We ran HSE06+BSE on Ba2 F6 Zn1 (space group P-3m1, No. 164) (-0.75% strain applied along the [0001] axis) and found that its binding energy of the lowest direct exciton is 1.740 eV and its refractive index at 589 nm with excitons is 1.657.